formula & space group & functional & computed E_g (G0W0, no excitonic correction) [eV] \\
\hline
orthorhombic KHSO4 & P212121 & G₀W₀@r²SCAN, before the exciton & 9.52 \\
orthorhombic InBr & Cmcm & G₀W₀@r²SCAN, before the exciton & 1.82 \\
hexagonal Pb5As3O12Cl & P63/m & G₀W₀@r²SCAN, before the exciton & 4.95 \\
cubic SnRb2Cl6 & Fm-3m & G₀W₀@r²SCAN, before the exciton & 5.35 \\
orthorhombic Ca2PO3N & Pnma & G₀W₀@r²SCAN, before the exciton & 6.57 \\
LiBrO3 & Pnma & G₀W₀@r²SCAN, before the exciton & 7.12 \\
tetragonal BaNaTeF & P4/nmm & G₀W₀@r²SCAN, before the exciton & 4.48 \\
monoclinic InZn2LiSe4 & Pc & G₀W₀@r²SCAN, before the exciton & 2.74 \\
monoclinic SnK2Ge2O7 & C2/c & G₀W₀@r²SCAN, before the exciton & 5.54 \\
monoclinic AlBe2KF8 & C2/m & G₀W₀@r²SCAN, before the exciton & 12.73 \\
RbCaH3 & Pm-3m & G₀W₀@r²SCAN, before the exciton & 6.22 \\